{"formula": "(01-18) Mg₃Ti₂O₅ surface", "sg": "R-3m", "xc": "r²SCAN", "remark": "may be polar", "surface energy γ [J/m^2]": 1.6}
{"formula": "(001) ThSiTe surface", "sg": "I4/mmm", "xc": "r2SCAN+rVV10", "surface energy γ [J/m^2]": 0.4}
{"formula": "(0001) SrAl₂H₂ surface", "sg": "P-3m1", "case": "alternate slab termination", "xc": "r2SCAN+rVV10", "surface energy γ [J/m^2]": 1.0}
{"formula": "(001) Hf₂N₂Po surface", "sg": "Immm", "case": "alternate slab termination", "xc": "r2SCAN+rVV10", "remark": "may be polar", "surface energy γ [J/m^2]": 1.3}
{"formula": "(001) Th₂Hf₂GeSb surface", "sg": "I4mm", "xc": "r²SCAN", "surface energy γ [J/m^2]": 1.1}
{"formula": "Cu2SnO3", "sg": "C2/m", "case": "(13-1) surface", "xc": "r²SCAN", "remark": "perhaps lowered by a distortion", "surface energy γ [J/m^2]": 0.6}
{"formula": "NbP₂ (niobium diphosphide)", "sg": "C2/m", "case": "(001) facet", "xc": "r²SCAN", "surface energy γ [J/m^2]": 1.7}
{"formula": "(110) Sc₂OsTl surface", "sg": "Fm-3m", "xc": "r2SCAN+rVV10", "surface energy γ [J/m^2]": 1.4}
{"formula": "ThSb", "sg": "Pm-3m", "case": "(110) surface", "xc": "r²SCAN", "surface energy γ [J/m^2]": 0.8}
{"formula": "(10-12) MAX-phase Zr₂InN surface", "xc": "r2SCAN+rVV10", "surface energy γ [J/m^2]": 1.9}
{"formula": "(0001) TlZrTe₂ surface", "sg": "R-3m", "xc": "r2SCAN+rVV10", "surface energy γ [J/m^2]": 0.3}
{"formula": "(211) ScNi surface", "sg": "Pm-3m", "case": "NM calculation", "xc": "r²SCAN", "surface energy γ [J/m^2]": 1.7}
{"formula": "AcPd2Si2", "sg": "I4/mmm", "case": "(103) surface", "xc": "r²SCAN", "surface energy γ [J/m^2]": 1.0}
{"formula": "(10-12) AcCuSi surface", "sg": "P6₃/mmc", "xc": "r²SCAN", "surface energy γ [J/m^2]": 1.0}
{"formula": "(001) RbTlF₂ surface", "sg": "P4/nmm", "xc": "r2SCAN+rVV10", "surface energy γ [J/m^2]": 0.2}
{"formula": "(111) Li₂RhPb surface", "sg": "F-43m", "xc": "r2SCAN+rVV10", "surface energy γ [J/m^2]": 0.9}
{"formula": "(311) LiMgAuSn surface", "sg": "F-43m", "case": "alternate slab termination", "xc": "r²SCAN", "surface energy γ [J/m^2]": 0.5}
{"formula": "(110) Heusler Ru₂VGa surface", "xc": "r2SCAN+rVV10", "surface energy γ [J/m^2]": 3.0}
{"formula": "NaCaPd2P2", "sg": "Pmc21", "case": "(010) surface", "xc": "r²SCAN", "surface energy γ [J/m^2]": 0.9}
{"formula": "(111) Li₂PtPb surface", "sg": "F-43m", "xc": "r2SCAN+rVV10", "surface energy γ [J/m^2]": 0.9}
{"formula": "Cs2YbI2Br2", "sg": "I4/mmm", "case": "(114) surface", "xc": "r2SCAN+rVV10", "surface energy γ [J/m^2]": 0.3}
{"formula": "RbCoS2", "sg": "R-3m", "case": "(01-15) surface, no spin", "xc": "r2SCAN+rVV10", "surface energy γ [J/m^2]": 0.7}
{"formula": "CsBaPt4", "sg": "F-43m", "case": "(111) surface, another cut", "xc": "r2SCAN+rVV10", "surface energy γ [J/m^2]": 1.0}
{"formula": "(001) Sr₂La₇In₃N₃ surface", "sg": "Cmmm", "xc": "GGA-PBE", "surface energy γ [J/m^2]": 0.8}